First-principles data

Co$_4$GaAl$_3$ (Im$\bar{3}$m, no. 229), (211)-oriented surface / r2SCAN meta-GGA / electron work function 4.54 eV
Re$_6$C$_2$N (Cmcm, no. 63), (010)-oriented surface / r2SCAN meta-GGA / electron work function 5.18 eV
Mg$_3$Cu$_2$ (P4$_1$32, no. 213), (310)-oriented surface / r2SCAN meta-GGA / electron work function 3.75 eV
Hf$_3$Ta$_5$C$_6$N$_3$ (P$\bar{3}$1m, no. 162), (0001)-oriented surface / r2SCAN meta-GGA / electron work function 3.91 eV
Sc$_2$HfN$_3$ (P4/nmm, no. 129), (001)-oriented surface / r2SCAN meta-GGA / electron work function 1.69 eV
WNiPt (Pnma, no. 62), (013)-oriented surface, nonmagnetic calculation / r2SCAN meta-GGA / electron work function 5.13 eV
face-centered cubic gold, (111)-oriented surface / r2SCAN meta-GGA / electron work function 5.21 eV; vs observed: work function = 5.3 eV (single crystal, (111) face)
α-zirconium, (10$\bar{1}$0)-oriented surface / r2SCAN meta-GGA / electron work function 3.75 eV; vs observed: Zr (P63/mmc): work function = 4 eV (approximate mid-value of reported values)